| formula | space group | method | net spin moment [μB per atom] |
|---|---|---|---|
| CaPbTi2O6 | #99 | r2SCAN | 0.00 |
| VSe4 | #15 | r2SCAN+rVV10 | 0.00 |